HSE06@PBE gives the (110) surface plane of orthorhombic tridymite (SiO₂) in #20 (13.2 Å thin film) an electron affinity of 4.34 eV. As measured, SiO2 (phase not stated) has an electron affinity of 0.9 eV.